Simulation summary

Crystal & Space group & Case & Method & Lattice thermal conductivity κ$_L$ in the c direction at 600 K from the phonon BTE with the r2SCAN functional [W/mK] \\
\hline
Al$_3$LaSrO$_7$ & Cmm2 & temperature: 600 & r2SCAN meta-GGA & 1.54 \\
fergusonite lanthanum niobate & - & temperature: 600 & r2SCAN meta-GGA & 1.88 \\
LaVO4 & P21/c & temperature: 600 & r2SCAN meta-GGA & 1.60 \\
Al$_6$Ca$_2$SrBa$_6$O$_{18}$ & R$\bar{3}$m & temperature: 600 & r2SCAN meta-GGA & 1.10 \\